DFT results

[r²SCAN] CaAs (P6̄2m, No. 189), -0.5% uniaxial strain along [0001] (remark: doubtful: the gap is so narrow that the bands may be crossed or inverted): calculated direct band gap = 1.255 eV
[HSE] Sn₂YLaSb₂O₁₂ (P31m, No. 157), +1.5% biaxial strain in the (0001) plane: calculated direct band gap = 3.493 eV
[r²SCAN] Sn₄Si₃Ge (P3m1, No. 156), +1.5% biaxial strain in the (0001) plane, other dimensions held: calculated direct band gap = 0.172 eV
[r²SCAN] Cd₆S₂SeTe₃ (Cm, No. 8), +1% biaxial strain in the (001) plane: calculated direct band gap = 0.844 eV